Simulation summary

Task: estimate the DD-r²SCANH result for SiF4 (silicon tetrafluoride) (I-43m) (at 8 GPa).
Answer: calculated lowest direct bandgap 15.82 eV

Task: estimate the LC-ωPBE result for AlB2P2As (Imm2).
Answer: calculated lowest direct bandgap 6.110 eV

Q: What does DFT (r2SCAN) give for calcium ferrite-type strontium indate (-2% biaxial strain in the (010) plane)?
A: The distance from indium to the furthest atom in its first coordination sphere is 2.252 Å and the strain perpendicular to the (010) plane is 1.405 %.

Q: What does DFT (PBEsol) give for Ag3CuMg2Ca6 (I4mm)?
A: The compression modulus is 34 GPa.

Experiment gives AlTa (phase not stated) a band gap of 0 eV (metallic, no gap).
Task: estimate the SCAN result for AlTa (P63/mmc).
Answer: calculated electronic band gap 0.00 eV

Q: What does DFT (LDA) give for VSnS2Se2 (P-3m1) (+2% biaxial strain in the (0001) plane, other dimensions held)?
A: The near-Fermi-level density of states (DOS, window half-width ≈ 0.2 eV) is 0.412 states/eV per atom, the spin polarisation of the electronic states near the Fermi level is 76.93 % and the maximum local spin moment is 1.164 μ_B.

Q: What does r²SCAN0 give for YIn3Sc3N7 (R3m)?
A: The calculated lowest direct bandgap is 4.070 eV.

Q: What does DFT (PBEsol) give for GaAl2N3 (Imm2)?
A: The cell volume per atom is 10.8 Å3/atom.

Q: What does DFT (r2SCAN) give for Ge2SiC (P-4m2) (+1.5% uniaxial strain along [110])?
A: The average Poisson strain is -0.347 %.

Task: estimate the DFT (PBEsol) result for Ni2PdHfGe2 (P4mm) (+3% biaxial strain in the (001) plane, other dimensions held).
Answer: phonon-limited basal-plane resistivity at 300 K 71.95 μΩ cm, phonon contribution to the c-axis resistivity at 300 K 131.3 μΩ cm, electron-phonon coupling constant λ 0.984 and conduction-electron mean free path at 300 K 1.617 nm

Task: estimate the PET-OMAD-S (machine-learned potential) result for WBaAs3 (C2/m) (at 1.5 GPa).
Answer: lowest Γ-point phonon frequency excluding acoustic modes (imaginary reported as negative) 57.49 cm⁻¹

Q: What does DFT (r2SCAN) give for Ga3AlAg6La2 (P-6m2)?
A: The near-Fermi-level density of states (DOS, window half-width ≈ 0.4 eV) is 0.542 states/eV per atom, the arithmetic mean of the Voigt and Reuss shear moduli is 26.75 GPa, the VRH-averaged elastic modulus E is 72.60 GPa, the c11 is 107.3 GPa, the c12 is 71.52 GPa and the c13 is 68.29 GPa.